{"formula": "Be₃MgO₄(010) slab", "sg": "Cm, no. 8", "case": "4.3 Å thin film", "xc": "GGA-PBE", "γ_surf [J m-2]": 0.98}
{"formula": "HfTaC2", "sg": "P4/mmm", "case": "(110) surface, 9.0 Å film", "xc": "MACE-MPA-0 (machine-learned potential)", "γ_surf [J m-2]": 1.94}
{"formula": "Ge₂PdRu(100) slab", "sg": "P2₁, no. 4", "case": "4.9 Å thin film", "xc": "GGA-PBEsol", "remark": "doubtful: it includes the strain energy of another functional's geometry", "γ_surf [J m-2]": 1.26}
{"formula": "CuInO₂ (copper indium oxide)", "sg": "P3m1, no. 156", "case": "(112̄0) slab, 3.4 Å thin film", "xc": "MACE-MPA-0 (machine-learned potential)", "γ_surf [J m-2]": 0.44}
{"formula": "rock-salt zirconium carbide(001) slab", "case": "14.0 Å thin film", "xc": "GGA-PBEsol", "γ_surf [J m-2]": 1.81, "measured": "ZrC (Fm-3m): mean surface energy = 0.9 J/m²"}
{"formula": "GdKO₂(112̄0) slab", "sg": "R3̄m, no. 166", "case": "7.0 Å thin film", "xc": "PET-OMat-S (machine-learned potential)", "γ_surf [J m-2]": 0.87}
{"formula": "gallium-I(010) slab", "case": "11.5 Å thin film", "xc": "DFT-LDA", "remark": "doubtful: it includes the strain energy of another functional's geometry", "γ_surf [J m-2]": 1.16, "measured": "Ga (Cmce): mean surface energy = 0.77 J/m² (293 K)"}
{"formula": "AsAuClIn(100) slab", "sg": "Pmn2₁, no. 31", "case": "4.1 Å thin film", "xc": "GGA-PBE", "γ_surf [J m-2]": 0.02}